Relaxed structures from a DFT study of these cases, among others:
- the reaction H(surface) + HBr(g) → Br(surface) + H2(g) on Si0.5Ge0.5(100)-(2×1), with one H on each dimer atom, after replacing 0.8 H per nm² by Br
- the reaction H(surface) + 1/2 Br2(g) → Br(surface) + 1/2 H2(g) on Si0.5Ge0.5(100)-(2×1), with one H on each dimer atom, after replacing 0.8 H per nm² by Br
- the removal of one surface atom as SiBr(g) on Si0.5Ge0.5(100)-(2×1), with one H on each dimer atom, after replacing 0.8 H per nm² by Br
- the removal of one surface atom as SiH(g) on Si0.5Ge0.5(100)-(2×1), with one H on each dimer atom
- the removal of one surface atom as GeH(g) on Si0.5Ge0.5(100)-(2×1), with one H on each dimer atom
- the reaction H(surface) + HBr(g) → Br(surface) + H2(g) on Si0.5Ge0.5(100)-(2×1), with one H on each dimer atom, after replacing 1.6 H per nm² by Br
- the reaction H(surface) + 1/2 Br2(g) → Br(surface) + 1/2 H2(g) on Si0.5Ge0.5(100)-(2×1), with one H on each dimer atom, after replacing 1.6 H per nm² by Br
- the removal of one surface atom as SiBr(g) on Si0.5Ge0.5(100)-(2×1), with one H on each dimer atom, after replacing 1.6 H per nm² by Br

They can include metastable forms and reference structures, such as a clean host or a free molecule. Learned potentials proposed many of the starting structures, and made any amorphous part.

The starting surface (Ge28H24Si28), relaxed in r2SCAN+rVV10 with the first 32 atoms held:
80
Lattice="11.0667 0 0 0 11.0667 0 0 0 30" pbc="T T F"
H 3.598 0.842 2.015
H 9.121 0.841 2.006
H 4.704 1.916 2.021
H 10.257 1.954 2.036
H 0.807 3.582 2.037
H 6.372 3.599 2.017
H 1.93 4.685 2.029
H 7.483 4.721 2.046
H 9.133 6.326 2.044
H 3.584 6.371 2
H 4.724 7.489 2.036
H 10.237 7.505 2.044
H 0.831 9.102 2.049
H 6.342 9.119 2.042
H 1.928 10.234 2.017
H 7.467 10.225 2.018
Ge 2.767 0 2.959
Ge 8.3 0 2.959
Si 0 2.767 2.959
Ge 5.533 2.767 2.959
Ge 2.767 5.533 2.959
Si 8.3 5.533 2.959
Si 0 8.3 2.959
Si 5.533 8.3 2.959
Si 1.383 1.383 4.343
Ge 6.917 1.383 4.343
Si 4.15 4.15 4.343
Ge 9.683 4.15 4.343
Si 1.383 6.917 4.343
Si 6.917 6.917 4.343
Ge 4.15 9.683 4.343
Ge 9.683 9.683 4.343
Si 2.725 2.806 5.675
Si 0.05 5.513 5.703
Ge 5.533 5.534 5.721
Ge 2.754 8.278 5.742
Si 8.258 8.303 5.688
Si 5.55 11.047 5.715
Ge 11.064 0.046 5.761
Ge 8.333 2.741 5.787
Ge 4.118 1.383 6.986
Ge 9.664 6.9 6.986
Si 1.367 4.127 7.136
Si 6.934 4.163 7.06
Si 1.395 9.702 7.056
Si 9.715 1.398 7.231
Ge 4.163 6.92 7.223
Ge 6.906 9.666 7.171
Ge 5.536 2.775 8.364
Si 8.28 5.544 8.358
Ge 11.052 8.325 8.361
Si 2.768 11.056 8.357
Si 0.036 2.764 8.582
Ge 2.729 5.492 8.615
Si 5.538 8.306 8.644
Ge 8.341 11.059 8.638
Si 1.459 1.286 9.824
Si 6.991 6.838 9.846
Si 4.081 9.776 9.839
Ge 6.828 1.438 9.934
Ge 4.227 4.076 9.947
Ge 9.632 4.238 9.853
Ge 1.285 6.987 9.926
Si 9.782 9.607 9.913
Si 4.993 0.458 11.112
Ge 3.258 2.179 11.147
Si 6.066 5.076 11.114
Si 10.524 6.051 11.135
Ge 8.8 7.782 11.122
Ge 2.265 8.876 11.124
Si 0.51 10.591 11.073
Ge 7.777 3.325 11.161
H 5.345 0.043 12.503
H 5.72 5.488 12.507
H 10.865 5.654 12.532
H 0.164 11.002 12.466
H 2.831 2.522 12.582
H 8.185 2.982 12.604
H 8.374 8.153 12.551
H 2.663 8.535 12.569

The surface at one coverage (BrGe28H23Si28), relaxed in r2SCAN+rVV10 with the first 32 atoms held:
80
Lattice="11.0667 0 0 0 11.0667 0 0 0 30" pbc="T T F"
H 3.598 0.842 2.015
H 9.121 0.841 2.006
H 4.704 1.916 2.021
H 10.257 1.954 2.036
H 0.807 3.582 2.037
H 6.372 3.599 2.017
H 1.93 4.685 2.029
H 7.483 4.721 2.046
H 9.133 6.326 2.044
H 3.584 6.371 2
H 4.724 7.489 2.036
H 10.237 7.505 2.044
H 0.831 9.102 2.049
H 6.342 9.119 2.042
H 1.928 10.234 2.017
H 7.467 10.225 2.018
Ge 2.767 0 2.959
Ge 8.3 0 2.959
Si 0 2.767 2.959
Ge 5.533 2.767 2.959
Ge 2.767 5.533 2.959
Si 8.3 5.533 2.959
Si 0 8.3 2.959
Si 5.533 8.3 2.959
Si 1.383 1.383 4.343
Ge 6.917 1.383 4.343
Si 4.15 4.15 4.343
Ge 9.683 4.15 4.343
Si 1.383 6.917 4.343
Si 6.917 6.917 4.343
Ge 4.15 9.683 4.343
Ge 9.683 9.683 4.343
Si 2.724 2.807 5.675
Si 0.05 5.513 5.702
Ge 5.533 5.533 5.721
Ge 2.756 8.276 5.741
Si 8.258 8.304 5.688
Si 5.549 11.047 5.713
Ge 11.064 0.046 5.76
Ge 8.332 2.741 5.787
Ge 4.12 1.385 6.983
Ge 9.664 6.899 6.984
Si 1.368 4.13 7.134
Si 6.934 4.164 7.06
Si 1.398 9.702 7.051
Si 9.714 1.399 7.229
Ge 4.165 6.92 7.224
Ge 6.904 9.666 7.168
Ge 5.537 2.774 8.363
Si 8.281 5.544 8.357
Ge 11.059 8.322 8.355
Si 2.772 11.052 8.351
Si 0.033 2.77 8.577
Ge 2.731 5.49 8.615
Si 5.541 8.305 8.645
Ge 8.334 11.063 8.632
Si 1.466 1.299 9.808
Si 6.993 6.837 9.846
Si 4.084 9.776 9.839
Ge 6.827 1.44 9.936
Ge 4.228 4.073 9.945
Ge 9.631 4.239 9.854
Ge 1.287 6.985 9.925
Si 9.768 9.6 9.895
Si 0.509 10.588 11.023
Si 4.992 0.458 11.115
Ge 3.257 2.179 11.149
Si 6.067 5.075 11.114
Si 10.526 6.052 11.137
Ge 8.801 7.782 11.126
Ge 2.268 8.874 11.12
Ge 7.78 3.322 11.165
H 5.346 0.043 12.503
H 5.72 5.487 12.505
H 10.87 5.655 12.532
H 8.377 8.167 12.55
H 2.821 2.527 12.579
H 8.189 2.98 12.605
H 2.636 8.563 12.579
Br 10.999 0.175 13.1

The surface at one coverage (BrGe28H23Si28), relaxed in r2SCAN+rVV10 with the first 32 atoms held:
80
Lattice="11.0667 0 0 0 11.0667 0 0 0 30" pbc="T T F"
H 3.598 0.842 2.015
H 9.121 0.841 2.006
H 4.704 1.916 2.021
H 10.257 1.954 2.036
H 0.807 3.582 2.037
H 6.372 3.599 2.017
H 1.93 4.685 2.029
H 7.483 4.721 2.046
H 9.133 6.326 2.044
H 3.584 6.371 2
H 4.724 7.489 2.036
H 10.237 7.505 2.044
H 0.831 9.102 2.049
H 6.342 9.119 2.042
H 1.928 10.234 2.017
H 7.467 10.225 2.018
Ge 2.767 0 2.959
Ge 8.3 0 2.959
Si 0 2.767 2.959
Ge 5.533 2.767 2.959
Ge 2.767 5.533 2.959
Si 8.3 5.533 2.959
Si 0 8.3 2.959
Si 5.533 8.3 2.959
Si 1.383 1.383 4.343
Ge 6.917 1.383 4.343
Si 4.15 4.15 4.343
Ge 9.683 4.15 4.343
Si 1.383 6.917 4.343
Si 6.917 6.917 4.343
Ge 4.15 9.683 4.343
Ge 9.683 9.683 4.343
Si 2.726 2.805 5.676
Si 0.05 5.512 5.704
Ge 5.535 5.533 5.721
Ge 2.753 8.278 5.743
Si 8.257 8.304 5.689
Si 5.549 11.047 5.717
Ge 11.065 0.045 5.761
Ge 8.333 2.741 5.788
Ge 4.118 1.383 6.99
Ge 9.663 6.9 6.986
Si 1.368 4.126 7.137
Si 6.934 4.163 7.062
Si 1.396 9.702 7.059
Si 9.716 1.397 7.231
Ge 4.166 6.92 7.222
Ge 6.906 9.668 7.174
Ge 5.535 2.776 8.37
Si 8.277 5.548 8.361
Ge 11.046 8.327 8.364
Si 2.767 11.057 8.363
Si 0.04 2.759 8.582
Ge 2.737 5.488 8.614
Si 5.535 8.307 8.648
Ge 8.339 11.062 8.642
Si 1.459 1.287 9.833
Ge 9.627 4.226 9.848
Si 4.08 9.777 9.847
Ge 6.828 1.442 9.94
Si 6.986 6.839 9.854
Ge 1.301 6.993 9.919
Si 9.781 9.612 9.92
Ge 4.228 4.075 9.956
Si 4.993 0.46 11.12
Si 6.066 5.077 11.125
Si 10.526 6.055 11.101
Ge 8.795 7.787 11.127
Ge 2.264 8.877 11.136
Si 0.51 10.591 11.084
Ge 3.257 2.18 11.158
Ge 7.777 3.326 11.174
H 5.347 0.045 12.509
H 5.721 5.49 12.517
H 0.164 11.002 12.476
H 2.83 2.523 12.592
H 8.193 2.983 12.611
H 8.401 8.127 12.571
H 2.661 8.523 12.577
Br 0.001 5.44 13.197

The surface at one coverage (Br2Ge28H22Si28), relaxed in r2SCAN+rVV10 with the first 32 atoms held:
80
Lattice="11.0667 0 0 0 11.0667 0 0 0 30" pbc="T T F"
H 3.598 0.842 2.015
H 9.121 0.841 2.006
H 4.704 1.916 2.021
H 10.257 1.954 2.036
H 0.807 3.582 2.037
H 6.372 3.599 2.017
H 1.93 4.685 2.029
H 7.483 4.721 2.046
H 9.133 6.326 2.044
H 3.584 6.371 2
H 4.724 7.489 2.036
H 10.237 7.505 2.044
H 0.831 9.102 2.049
H 6.342 9.119 2.042
H 1.928 10.234 2.017
H 7.467 10.225 2.018
Ge 2.767 0 2.959
Ge 8.3 0 2.959
Si 0 2.767 2.959
Ge 5.533 2.767 2.959
Ge 2.767 5.533 2.959
Si 8.3 5.533 2.959
Si 0 8.3 2.959
Si 5.533 8.3 2.959
Si 1.383 1.383 4.343
Ge 6.917 1.383 4.343
Si 4.15 4.15 4.343
Ge 9.683 4.15 4.343
Si 1.383 6.917 4.343
Si 6.917 6.917 4.343
Ge 4.15 9.683 4.343
Ge 9.683 9.683 4.343
Si 2.725 2.807 5.675
Si 0.05 5.513 5.7
Ge 5.533 5.534 5.721
Ge 2.755 8.277 5.741
Si 8.258 8.303 5.688
Si 5.549 11.047 5.712
Ge 11.064 0.046 5.761
Ge 8.334 2.74 5.786
Ge 4.12 1.384 6.984
Ge 9.666 6.9 6.983
Si 1.365 4.129 7.132
Si 6.936 4.163 7.057
Si 1.399 9.702 7.053
Si 9.715 1.398 7.231
Ge 4.164 6.92 7.224
Ge 6.904 9.668 7.167
Ge 5.543 2.772 8.362
Si 8.285 5.539 8.355
Ge 11.06 8.321 8.358
Si 2.773 11.052 8.354
Si 0.035 2.768 8.579
Ge 2.724 5.493 8.611
Si 5.537 8.31 8.642
Ge 8.336 11.06 8.635
Si 1.467 1.298 9.811
Si 7 6.85 9.834
Si 4.084 9.776 9.844
Ge 6.828 1.435 9.94
Ge 4.214 4.067 9.935
Ge 9.635 4.239 9.857
Ge 1.287 6.985 9.931
Si 9.768 9.597 9.897
Si 0.509 10.586 11.026
Si 4.993 0.456 11.121
Si 6.067 5.072 11.071
Si 10.525 6.051 11.143
Ge 8.8 7.781 11.133
Ge 2.27 8.873 11.128
Ge 3.258 2.177 11.156
Ge 7.782 3.319 11.165
H 5.348 0.042 12.509
H 10.869 5.652 12.538
H 2.823 2.536 12.581
H 8.162 3.01 12.619
H 8.366 8.168 12.551
H 2.638 8.56 12.585
Br 10.995 0.177 13.099
Br 5.516 5.736 13.148

The surface at one coverage (Br4Ge28H20Si28), relaxed in r2SCAN+rVV10 with the first 32 atoms held:
80
Lattice="11.0667 0 0 0 11.0667 0 0 0 30" pbc="T T F"
H 3.598 0.842 2.015
H 9.121 0.841 2.006
H 4.704 1.916 2.021
H 10.257 1.954 2.036
H 0.807 3.582 2.037
H 6.372 3.599 2.017
H 1.93 4.685 2.029
H 7.483 4.721 2.046
H 9.133 6.326 2.044
H 3.584 6.371 2
H 4.724 7.489 2.036
H 10.237 7.505 2.044
H 0.831 9.102 2.049
H 6.342 9.119 2.042
H 1.928 10.234 2.017
H 7.467 10.225 2.018
Ge 2.767 0 2.959
Ge 8.3 0 2.959
Si 0 2.767 2.959
Ge 5.533 2.767 2.959
Ge 2.767 5.533 2.959
Si 8.3 5.533 2.959
Si 0 8.3 2.959
Si 5.533 8.3 2.959
Si 1.383 1.383 4.343
Ge 6.917 1.383 4.343
Si 4.15 4.15 4.343
Ge 9.683 4.15 4.343
Si 1.383 6.917 4.343
Si 6.917 6.917 4.343
Ge 4.15 9.683 4.343
Ge 9.683 9.683 4.343
Si 2.724 2.808 5.675
Si 0.05 5.513 5.701
Ge 5.535 5.533 5.719
Ge 2.755 8.277 5.742
Si 8.257 8.305 5.688
Si 5.548 11.048 5.713
Ge 11.065 0.045 5.759
Ge 8.334 2.74 5.787
Ge 4.118 1.385 6.983
Ge 9.664 6.9 6.983
Si 1.365 4.13 7.134
Si 6.935 4.164 7.058
Si 1.397 9.702 7.054
Si 9.717 1.397 7.228
Ge 4.166 6.918 7.221
Ge 6.904 9.668 7.169
Ge 5.536 2.776 8.362
Si 8.281 5.544 8.357
Ge 11.053 8.324 8.359
Si 2.769 11.057 8.356
Si 0.036 2.764 8.577
Ge 2.73 5.492 8.611
Si 5.538 8.306 8.641
Ge 8.341 11.06 8.634
Si 1.464 1.299 9.819
Si 6.998 6.851 9.842
Si 4.075 9.764 9.836
Ge 6.841 1.446 9.93
Ge 4.214 4.071 9.945
Ge 9.627 4.228 9.851
Ge 1.3 6.995 9.923
Si 9.768 9.6 9.906
Si 0.507 10.59 11.04
Si 4.995 0.46 11.082
Si 6.065 5.076 11.086
Si 10.527 6.055 11.107
Ge 8.795 7.788 11.141
Ge 2.268 8.876 11.143
Ge 3.254 2.182 11.164
Ge 7.78 3.322 11.179
H 2.844 2.512 12.602
H 8.173 2.995 12.623
H 8.388 8.144 12.573
H 2.648 8.547 12.589
Br 10.985 0.19 13.102
Br 5.573 10.857 13.142
Br 0.013 5.427 13.184
Br 5.508 5.747 13.153

The surface at one coverage (Br6Ge28H18Si28), relaxed in r2SCAN+rVV10 with the first 32 atoms held:
80
Lattice="11.0667 0 0 0 11.0667 0 0 0 30" pbc="T T F"
H 3.598 0.842 2.015
H 9.121 0.841 2.006
H 4.704 1.916 2.021
H 10.257 1.954 2.036
H 0.807 3.582 2.037
H 6.372 3.599 2.017
H 1.93 4.685 2.029
H 7.483 4.721 2.046
H 9.133 6.326 2.044
H 3.584 6.371 2
H 4.724 7.489 2.036
H 10.237 7.505 2.044
H 0.831 9.102 2.049
H 6.342 9.119 2.042
H 1.928 10.234 2.017
H 7.467 10.225 2.018
Ge 2.767 0 2.959
Ge 8.3 0 2.959
Si 0 2.767 2.959
Ge 5.533 2.767 2.959
Ge 2.767 5.533 2.959
Si 8.3 5.533 2.959
Si 0 8.3 2.959
Si 5.533 8.3 2.959
Si 1.383 1.383 4.343
Ge 6.917 1.383 4.343
Si 4.15 4.15 4.343
Ge 9.683 4.15 4.343
Si 1.383 6.917 4.343
Si 6.917 6.917 4.343
Ge 4.15 9.683 4.343
Ge 9.683 9.683 4.343
Si 2.723 2.807 5.676
Si 0.05 5.509 5.7
Ge 5.537 5.53 5.722
Ge 2.754 8.28 5.741
Si 8.258 8.302 5.687
Si 5.546 11.05 5.715
Ge 11.065 0.049 5.759
Ge 8.334 2.741 5.788
Ge 4.112 1.384 6.99
Ge 9.664 6.894 6.981
Si 1.363 4.124 7.135
Si 6.941 4.163 7.066
Si 1.396 9.707 7.053
Si 9.719 1.402 7.229
Ge 4.164 6.917 7.214
Ge 6.906 9.671 7.162
Ge 11.053 8.323 8.347
Ge 5.538 2.775 8.371
Si 8.288 5.541 8.369
Si 2.762 11.06 8.369
Si 0.036 2.765 8.592
Ge 2.718 5.496 8.601
Si 5.538 8.307 8.624
Ge 8.351 11.057 8.625
Si 1.439 1.284 9.848
Si 6.996 6.865 9.829
Si 4.075 9.751 9.825
Ge 6.842 1.42 9.93
Ge 4.212 4.095 9.937
Ge 9.651 4.242 9.882
Ge 1.293 6.995 9.911
Si 9.774 9.596 9.893
Si 5.022 0.411 11.091
Ge 3.29 2.163 11.126
Ge 7.743 3.345 11.145
Si 6.033 5.128 11.089
Si 10.529 6.089 11.134
Ge 8.784 7.803 11.133
Ge 2.278 8.858 11.136
Si 0.503 10.553 11.066
H 8.371 8.174 12.558
H 2.663 8.516 12.577
Br 10.938 0.006 13.14
Br 5.517 5.828 13.138
Br 5.546 10.78 13.137
Br 0.056 5.599 13.222
Br 2.769 2.672 13.328
Br 8.221 2.865 13.363

The surface at one coverage (Br8Ge28H16Si28), relaxed in r2SCAN+rVV10 with the first 32 atoms held:
80
Lattice="11.0667 0 0 0 11.0667 0 0 0 30" pbc="T T F"
H 3.598 0.842 2.015
H 9.121 0.841 2.006
H 4.704 1.916 2.021
H 10.257 1.954 2.036
H 0.807 3.582 2.037
H 6.372 3.599 2.017
H 1.93 4.685 2.029
H 7.483 4.721 2.046
H 9.133 6.326 2.044
H 3.584 6.371 2
H 4.724 7.489 2.036
H 10.237 7.505 2.044
H 0.831 9.102 2.049
H 6.342 9.119 2.042
H 1.928 10.234 2.017
H 7.467 10.225 2.018
Ge 2.767 0 2.959
Ge 8.3 0 2.959
Si 0 2.767 2.959
Ge 5.533 2.767 2.959
Ge 2.767 5.533 2.959
Si 8.3 5.533 2.959
Si 0 8.3 2.959
Si 5.533 8.3 2.959
Si 1.383 1.383 4.343
Ge 6.917 1.383 4.343
Si 4.15 4.15 4.343
Ge 9.683 4.15 4.343
Si 1.383 6.917 4.343
Si 6.917 6.917 4.343
Ge 4.15 9.683 4.343
Ge 9.683 9.683 4.343
Si 2.724 2.804 5.674
Si 0.047 5.513 5.702
Ge 5.537 5.533 5.721
Ge 2.754 8.282 5.742
Si 8.257 8.301 5.688
Si 5.546 11.047 5.714
Ge 0.001 0.045 5.762
Ge 8.333 2.743 5.786
Ge 4.114 1.38 6.989
Ge 9.66 6.896 6.99
Si 1.364 4.127 7.126
Si 6.939 4.167 7.064
Si 1.401 9.705 7.064
Si 9.716 1.399 7.223
Ge 4.167 6.924 7.215
Ge 6.902 9.665 7.164
Ge 5.539 2.774 8.361
Si 8.28 5.543 8.38
Ge 11.053 8.322 8.363
Si 2.771 11.057 8.381
Si 0.035 2.765 8.572
Ge 2.729 5.493 8.59
Si 5.538 8.308 8.641
Ge 8.338 11.059 8.619
Si 1.437 1.3 9.829
Ge 6.834 1.421 9.923
Ge 4.218 4.094 9.924
Ge 9.649 4.225 9.866
Si 6.973 6.849 9.856
Ge 1.297 6.97 9.914
Si 9.771 9.622 9.895
Si 4.1 9.767 9.857
Si 5.017 0.45 11.12
Ge 3.275 2.184 11.117
Ge 7.752 3.329 11.142
Si 6.03 5.095 11.113
Si 10.558 6.032 11.138
Ge 8.823 7.772 11.099
Ge 2.24 8.883 11.104
Si 0.475 10.61 11.069
Br 10.98 0.121 13.127
Br 0.016 5.492 13.213
Br 5.474 5.665 13.174
Br 5.558 10.981 13.193
Br 2.751 2.713 13.308
Br 8.296 8.306 13.289
Br 2.719 8.395 13.315
Br 8.24 2.847 13.351
